## amorphous InGaZnO$_{4}$ quenched at 270 K/ps, O atom (bonded to 1 In and 3 Zn at 1.89 to 2.11 Å), defect-free, melt-quenched sample 7
r2SCAN meta-GGA results
remark: such values missed their lab check; a learned potential made the glass
electric quadrupole coupling constant C_Q of the O-17 nucleus: -2.11 MHz
electric field gradient asymmetry parameter: 0.54